Computed values

Formula  Symmetry  Case  Method  Result
trigonal BiIF2  #164  -  r2SCAN+rVV10  calculated energy gap 1.06 eV
Cd3(OH)2Cl4  R-3m  -  HSE06+D3  calculated minimum direct band gap 1.91 eV; calculated energy gap including spin-orbit interaction 1.88 eV; ρ 4.31 g/cm3; ΔE vs. competing phases 76 meV atom⁻¹
hexagonal Sc2Re3Si  #194  -  r2SCAN  shear modulus μ 97 GPa; elastic modulus 252 GPa
tetragonal CoAg6Al2  #139  (109) surface  r2SCAN  vacuum work function 4.51 eV
NbS3-I  P-1  -  r2SCAN+D4  formation energy -0.96 eV per atom
hexagonal ZrTaC2  #194  -  r2SCAN  bulk elastic modulus 280 GPa
MgNiGa5  P4/mmm  -  r2SCAN  V/N 16.2 A^3/atom
orthorhombic Ta6NbVP8  #35  -  r2SCAN  formation energy -1.00 eV per atom